We ran HISS on a Si dangling bond (backed by two Si and one Ge, a model of the Pb1 centre) with N in place of the Si near the interface of Si$_{0.75}$Ge$_{0.25}$(001)/SiO$_2$ interface with Si$_{0.75}$Ge$_{0.25}$ pseudomorphically strained to Si (located in Si$_{0.75}$Ge$_{0.25}$, interface 1 at a distance of 1.0 Å) (remark: one site in one model; not checked against measurements) and found that its passivation reaction energy (negative if exothermic) exchanging atoms with N2 molecules and Si (Fermi level at mid-gap of Si0.75Ge0.25) is -1.51 eV.